Calculated properties

the gas-phase dissociative ionization e⁻ + ZrCl3(NC4H8) → ZrCl2(NC4H8)⁺ + Cl + 2 e⁻, ligand: pyrrolidino by B2GP-PLYP-D3(BJ)//ωB97X-D3(BJ) (remark: not checked against measurements) => thermodynamic threshold (T = 0 K) 11.67 eV
hydroxylated α-Al$_{2}$O$_{3}$(0001) (15.3 bridging OH/nm²), C atom (in a molecule with no bond to the surface; bonded to H and 2 C; one of 5 alike) of intact adsorbed aniline, coverage 0.73 per nm² by r2SCAN ΔSCF on r2SCAN+rVV10 geometries (remark: not checked against measurements) => core-level C 1s binding-energy shift (relative to C bonded to H and 2 C in gaseous aniline, 1.39 and 1.40 Å from its heavy neighbours) -0.49 eV, initial-state part of the C 1s shift (relative to C bonded to H and 2 C in gaseous aniline, 1.39 and 1.40 Å from its heavy neighbours) 0.31 eV, final-state (screening) part of the C 1s shift (relative to C bonded to H and 2 C in gaseous aniline, 1.39 and 1.40 Å from its heavy neighbours) -0.80 eV
otherwise H-capped Si(001)-(2×1) slab in which one P replaces the other atom of the first atom's dimer, reaction Cl* + H* → HCl(g) (recombinative desorption) at neighbouring atoms of two dimers in one row (Si-Cl and Si-H), no H on P, 2.36 nm² cell by HSE06-D3(BJ)//r2SCAN+rVV10 (remark: not checked against measurements) => energy change of reaction, final state = separated products 3.21 eV
N_O defect in a-In-Ga-Zn-O with a cation ratio of In:Ga:Zn = 1:3:2, mean over sites by HSE06 (remark: a learned potential made the glass; not checked against measurements, and a related check on crystals missed) => energy change on filling the oxygen vacancy from ½N$_{2}$ (charge 0 before and -1 after, Fermi level at the conduction band edge, negative if favourable) -0.06 eV, energy change on filling the oxygen vacancy from ½N$_{2}$ (charge +2 before and -1 after, Fermi level at the conduction band edge, negative if favourable) -0.90 eV
AlClF_ads → AlF_ads + Cl_ads on aluminum-terminated RuAl(100) by harmonic transition-state theory on rev-vdW-DF2 (remark: this method missed its lab check on barriers) => log10 k$_{fwd}$ (s⁻¹) at 200 °C 8.9, log10 k$_{fwd}$ (s⁻¹) at 300 °C 9.6, log10 k$_{fwd}$ (s⁻¹) at 400 °C 10.1, common logarithm of the rate constant of the back reaction in s⁻¹ per site, at 300 °C and unit coverages 11.1
a-InGaZnO (In:Ga:Zn = 4:2:3), O atom (bonded to 3 In and 1 Zn at 1.95 to 2.25 Å), defect-free, quenched sample 5 by HSE06 on r2SCAN geometries (remark: such values missed their lab check; a learned potential made the glass; the sign means little, as η is near 1) => C_Q (e²qQ/h) of ¹⁷O 1.47 MHz
splitting of adsorbed CHNH$_{2}$ into adsorbed CNH$_{2}$ and one hydrogen adatom on the silicon-terminated (10$\bar{1}$1) plane of hexagonal MoSi$_{2}$ by optB88-vdW//rev-vdW-DF2 (remark: the same calculation in rev-vdW-DF2 missed its lab check) => barrier height from the adsorbed reactant to the transition state 0.73 eV
Sn-substituted R3m InGaZnO$_{4}$ (In-site fraction 6.25%, dopant density 7.7×10²⁰ cm⁻³), crystal with Ga and Zn in separate layers, periodic array of neutral dopants, at the undoped r2SCAN lattice, no spin-orbit coupling by r²SCAN (remark: the same calculation in HSE06 missed its lab check) => optical effective mass along the c axis (undoped host, rigid bands, same electron concentration) 0.395 m₀, rigid-band optical mass m*$_{opt}$ perpendicular to c of the undoped crystal at matched electron density 0.389 m₀
amorphous TiO$_{2}$ with 4.1×10¹⁴ OH/cm², reaction O-H* + Mo(NtBu)2(NMe2)2 → O-Mo(NtBu)2(NMe2)* + HNMe2 (Mo(NtBu)2(NMe2)2 = bis(tert-butylimido)bis(dimethylamido)molybdenum), 1.46 nm² cell by r2SCAN+rVV10 (remark: this method missed its lab check on barriers; a lower path may exist; one patch of a glass that a learned potential made) => E$_{TS}$ − E$_{IS}$, with the adsorbed state as initial state (IS) 0.32 eV, transition-state level, with the zero of energy at the separated reactants -1.54 eV
the reaction CH3CH(CH3)NH2* → CH3C(CH3)NH2* + H* on Rh(111) by rev-vdW-DF2 (remark: this method missed its lab check) => barrier height from the adsorbed reactant to the transition state 0.80 eV, E$_{TS}$ relative to the gas-phase reactant -0.64 eV
clean (100)-oriented TiN surface, surface Ti atom (bonded to 5 N, and to O of the adsorbate; 0.1 Å below the adsorbate-free surface's top heavy atom) beside intact adsorbed BuOH, coverage 0.86 per nm² by RPBE ΔSCF on r2SCAN+rVV10 geometries (remark: its lab check passed, but had no case like this; its calibration, in a metal, may not carry over) => binding energy E$_{b}$ of the titanium 2p3/2 level with respect to the Fermi energy after calibration to one experimental line 454.88 eV
the gas-phase reaction MnCp(CO)2(py) → MnCp(CO)2 + pyridine, py: pyridine by a collision-limit estimate on r2SCAN-D4//PBE0-D3(BJ) (remark: not checked against measurements; a ground state's spin is unsure) => upper bound on log10(k∞/s⁻¹) at 200 °C 4.4, upper bound on log10(k∞/s⁻¹) at 300 °C 7.3, upper bound on log10(k∞/s⁻¹) at 400 °C 9.2
GaAs [F$\bar{4}$3m] by r²SCAN => Bader charge of Ga (on the site beside 4 As) 0.75 e, Bader charge of As (on the site beside 4 Ga) -0.75 e
clean (10$\bar{1}$0)-oriented AlN surface, Hf atom (in C6H18HfN3; bonded to 3 N, and to 2 N of the surface) of the adsorbed product of the step Hf(NMe2)4 → Hf(NMe2)3* + NMe2*, coverage 1.08 per nm² by r2SCAN ΔSCF on r2SCAN+rVV10 geometries (remark: its lab check passed, but had no case like this; its calibration, in a metal, may not carry over; the product may have lower forms; less sure for a transition metal in a compound) => Hf 4f7/2 binding energy (referenced to the vacuum level of the adsorbate-free surface, calibrated to one measured line) 21.12 eV
Pca2_1 Hf$_{0.5}$Zr$_{0.5}$O$_{2}$:V with 12.5% V and 3.12% charge-compensating vacancies, both on the cation sublattice, stress-free, one quasi-random Zr14Hf13V4O64 cell, uniform polarization reversal with the polar and spacer layers swapping roles by HSE06 on r2SCAN+rVV10 geometries (remark: not checked against measurements) => ΔE$_{sw}$ (switching barrier) 40.1 meV per formula unit
a-Ga-Zn-O (cation ratio Ga:Zn = 1:2), Ga atom (bonded to 4 O; 3.11 Å from the defect) at an O vacancy (charge +2; the missing O was bonded to 4 Zn; nearest metals Zn at 2.2 Å, Zn at 2.6 Å, Zn at 3.0 Å, Ga at 3.1 Å and Zn at 3.2 Å) by HSE06 on r2SCAN geometries (remark: such values missed their lab check; a learned potential made the glass) => ⁷¹Ga QCC (C_Q) 19.2 MHz